Simulation summary

HSE06@PBE gives the (11-20) surface plane of trigonal MgGeN2 (magnesium germanium nitride) [No. 156] (4.9 Å film) an electron affinity χ of 4.23 eV.
PBE+U+D3(BJ)-ATM predicts that HfTiSnSiO8 [I-4m2] has a volume of 11.5 Å^3/atom.
DFT-LDA predicts that substitutional As on the O site (next to 3 Ga and 1 In) in hexagonal Ga2CuInO4 [No. 187] (25% As) has a computed energy gap between occupied and unoccupied states of 0.000 eV.
GGA-PBEsol gives a neutral vacant Te site (site 4 of 5) in monoclinic SnGeSb2Te5 [No. 8] (36-atom cell) (remark: doubtful) a total spin magnetic moment of the cell of 0.484 μB and a maximum local spin moment of 0.090 μB.
vdW-DF predicts that the (11-20) surface plane of rhombohedral ordered Mg0.5Cd0.5S [No. 160] (6.1 Å film) has an E_vac − E_VBM of 5.90 eV.
GGA-PBE gives the (11-20) surface plane of hexagonal CuNb [No. 194] (8.0 Å film) a vacuum work function of 4.81 eV.
MACE-MPA-0 (machine-learned potential) predicts that the (10-10) surface plane of hexagonal ZrN (zirconium(III) nitride) [No. 194] (8.2 Å film) has a surface energy of 2.05 J/m².
GGA-PBE gives a neutral Se vacancy in Pb2CdS2Se [P-3m1] (24-atom cell, from the pure elements) (remark: doubtful: it includes the strain energy of another functional's geometry) an E_f of 1.70 eV.
GGA-PBE gives a neutral vacant N site in hexagonal Nb3CN2 [No. 187] (24-atom cell, from the pure elements) an E_f of 3.68 eV.
GGA-PBEsol gives As substituting for Te in Cd3Se2Te [P3m1] (1 in 4) (remark: doubtful: the moment doesn't fit the electron count, so bands are partly filled on this k-mesh) a computed energy gap between occupied and unoccupied states of 0.000 eV.
PBE0@PBE predicts that the (110) surface plane of tetragonal SnHfS4 [No. 88] (8.8 Å film) has a computed minimum direct band gap of 2.441 eV.
r²SCAN+rVV10 predicts that an atomically thin sheet of 6H-cadmium diiodide [No. 164] (2 layers) has a computed energy gap of 2.73 eV. Measurements on bulk CdI2 (phase not stated) find a band gap of 3.5 eV.